First-principles data

ZrTiS6 (Pm) (+3.6% shear strain between [010] and [001]) was studied in r²SCAN+D3(BJ)-ATM, where its energy difference ΔE with respect to the unstrained lattice equals 1.468 meV/atom and its τ equals 0.649 GPa. Within OFR2, monoclinic hafnium oxide (#14) (+2% uniaxial strain along [001]) is found to have an energy difference ΔE with respect to the unstrained lattice of 2.812 meV/atom and an axial stress under uniaxial loading (tensile positive) of 4.360 GPa. Within PET-OMat-S (machine-learned potential), Pd2Si3 (P63/mmc) (+2.4% uniaxial strain along [0001]) is found to have an energy difference ΔE with respect to the unstrained lattice of 4.000 meV/atom and an axial stress under uniaxial loading (tensile positive) of 3.033 GPa. Within LDA, As2 Sn2 Te5 (#164) (-1% biaxial strain in the (0001) plane) is found to have an energy difference ΔE with respect to the unstrained lattice of 1.533 meV/atom and an average in-plane stress (σxx + σyy)/2 (tensile > 0) of -0.868 GPa.